[r²SCAN+rVV10 with HSE06 band edges] trigonal MoSeS in P-3m1, #164, N_Se defect: acceptor ionization energy (0/-) = 0.18 eV, (0/-) charge transition level below the CBM = 1.08 eV
[DFT-r2SCAN] monoclinic CsCeF₅ in P2₁/c, #14, (1 0 -1) facet, terminated by F (out of 3 F) over F, a half layer of F, 2 F, F, CsCeF₃, Cs₂Ce₂F₂, CsCeF₃, F, 2 F and 3 F: isotropic part of the surface stress tensor (positive for tension) = 0.3 N/m
[r²SCAN with HSE06 band edges] Li2CdSnS4 in Pmn21, N on S's site, site 2a at 0 0.68 0.63: no-phonon line energy for electron trapping by the defect in charge state 0 = 1.66 eV, reorganization energy for electron capture by the q = 0 defect = 0.72 eV, mean phonon energy of the q → q − 1 electron-capture transition with q = 0 = 37 meV, lower bound on the HR factor for electron capture at charge 0 = 19.7, classical barrier height Eb for radiationless electron capture at defect charge 0 = 0.31 eV, emission maximum assuming radiative electron capture by a center of charge 0 = 0.94 eV
[DFT-HSE06] monoclinic Ga₂O₃, (N_O–Si_Ga) defect complex: total magnetic moment in charge state +2 = 0 Bohr magnetons, total magnetic moment in charge state +1 = 1 Bohr magnetons, total magnetic moment in charge state 0 = 0 Bohr magnetons
[DFT-HSE06] Ba5Er2Al2ZrO13 in P63/mmc, (0001) surface, ending in half a plane of BaO over Al, from the bulk band edges (remark: 4f levels left out): IP = 5.16 eV
[r²SCAN with HSE06 band edges] 3C-SiC, Siᵢ defect, under the most favorable growth conditions for the defect (remark: further charges may be stable): formation energy at the VBM for charge state +4 = 2.30 eV, formation energy at the VBM for charge state +3 = 3.61 eV, formation energy at the VBM for charge state +2 = 5.24 eV, formation energy at the VBM for charge state +1 = 7.40 eV, formation energy at the VBM for charge state 0 = 9.46 eV
[DFT-r2SCAN] triclinic ordered Ge₀.₃₁₂₅Si₀.₆₈₇₅ in P1, #1, (0 0 1) facet, terminated by a half layer of Ge over Si, Ge and Ge, from the bulk band edges: CBM depth below vacuum = 4.19 eV
[DFT-r2SCAN] palmierite-type Sr₃(PO₄)₂, (10-11) facet, terminated by a half layer of Sr over Sr and O: surface energy = 0.88 J m-2